First-principles data

individual tungsten atom adsorbed on the (100) surface of copper under an equibiaxial compressive strain of 3% by r2SCAN+rVV10 (remark: the adatom is metastable, as it's lower once it enters or rearranges the surface; functionals disagree on its spin) -> distance to the nearest Cu atom (at its lowest site) 2.50 Å, height above the clean surface's outermost atom (at its lowest site) 1.82 Å, Bader charge (at its lowest site) 0.27 e, magnitude of its Hirshfeld spin moment (at its lowest site) 3.33 μB